Calculated properties

- BiOBr on MoTe2: r2SCAN+rVV10 with HSE06 band edges ΔE_c (BiOBr relative to MoTe2) -1.125 eV
- HfSeS/HfSSe vdW heterojunction: r2SCAN+rVV10 with HSE06 band edges ΔE_c (HfSeS relative to HfSSe) 0.064 eV